monoclinic ZrO2 (space group P21/c), Cl on O's site next to N on O's site, charge +3, spin 1/2, on the O site with 3 Zr at a mean 2.09 Å and the O site with 3 Zr at a mean 2.09 Å, about C1 symmetry, nucleus: Zr with 7 O at 2.07 to 2.29 Å, 3.02 Å from the atom with the most spin by HSE06 (remark: the isotropic part lacks core polarization) → ⁹¹Zr anisotropic hyperfine coupling constant b (A∥ = a + 2b) -1.78 MHz
cubic Y2O3 (space group Ia-3), Si on Y's site next to Zr on Y's site, charge +1, spin 1/2, on the Y site with 6 O at a mean 2.28 Å and the Y site with 6 O at a mean 2.28 Å, about C1 symmetry, nucleus: Zr with 6 O at 2.05 to 2.76 Å, part of the defect and with the most spin by HSE06 (remark: hardly checked against measurements for such a metal; this charge is never the stable one; the orbital term is left out, and may be large; the isotropic part lacks core polarization) → ⁹¹Zr anisotropic hyperfine coupling constant b (A∥ = a + 2b) -13.0 MHz
monoclinic HfO2, Zr_Hf–H_i center, charge 0, spin 1/2, about C1 symmetry, nucleus: Zr with 7 O at 2.14 to 2.25 Å and 1 H at 2.34 Å, part of the defect and with the most spin by DD-PBE0 on HSE06 geometries (remark: hardly checked against measurements for such a metal; this charge is never the stable one; the orbital term is left out, and may be large; the isotropic part lacks core polarization) → ⁹¹Zr anisotropic hyperfine coupling constant b (A∥ = a + 2b) -14.4 MHz
HfZrO4 (space group Pc), La on Zr's site next to W on Hf's site, polar orthorhombic phase, Hf and Zr in alternate (001) planes, charge -3, spin 1, about C1 symmetry, nucleus: Zr with 7 O at 2.06 to 2.22 Å, 3.46 Å from the atom with the most spin by HSE06 (remark: hardly checked against measurements for such a metal; the isotropic part lacks core polarization) → ⁹¹Zr anisotropic hyperfine coupling constant b (A∥ = a + 2b) -0.46 MHz
ZrSiO4 (space group I41/amd), F on O's site next to P on Si's site, charge +1, spin 1/2, about Cs symmetry, nucleus: Zr with 7 O at 2.11 to 2.27 Å and 1 F at 2.23 Å, 3.53 Å from the atom with the most spin by PBEsol on HSE06 geometries (remark: this charge is never the stable one; the isotropic part lacks core polarization) → ⁹¹Zr anisotropic hyperfine coupling constant b (A∥ = a + 2b) -2.23 MHz
hexagonal La2O3, Hf_La–Zr_La center, charge +1, spin 1/2, about Cs symmetry, nucleus: Zr with 5 O at 2.05 to 2.16 Å, part of the defect and with the most spin by r2SCAN on HSE06 geometries (remark: this charge is never the stable one; the isotropic part lacks core polarization; in a test radical the isotropic part was over 25% off the all-electron value) → ⁹¹Zr anisotropic hyperfine coupling constant b (A∥ = a + 2b) -6.73 MHz
α-Al2O3, Mg_Al–Zr_Al center, charge +1, spin 1/2, about C1 symmetry, nucleus: Zr with 6 O at 1.98 to 2.18 Å, part of the defect, 4.33 Å from the atom with the most spin by HSE06 (remark: the isotropic part lacks core polarization) → ⁹¹Zr anisotropic hyperfine coupling constant b (A∥ = a + 2b) -0.32 MHz
AlN, Mg_Al–Zr_Al center, charge -1, spin 1/2, about Cs symmetry, nucleus: Zr with 5 N at 1.99 to 2.73 Å, part of the defect and with the most spin by r2SCAN on HSE06 geometries (remark: hardly checked against measurements for such a metal; the orbital term is left out, and may be large; the isotropic part lacks core polarization; in a test radical the isotropic part was over 25% off the all-electron value) → ⁹¹Zr anisotropic hyperfine coupling constant b (A∥ = a + 2b) 17.0 MHz
low quartz (SiO2), Zr_Si–Cu_i center, charge 0, spin 1/2, about C1 symmetry, nucleus: Zr with 4 O at 1.93 to 2.00 Å and 1 Cu at 2.61 Å, part of the defect, 2.61 Å from the atom with the most spin by DD-PBE0 on HSE06 geometries (remark: hardly checked against measurements for such a metal; this charge is never the stable one; the isotropic part lacks core polarization) → ⁹¹Zr anisotropic hyperfine coupling constant b (A∥ = a + 2b) -11.9 MHz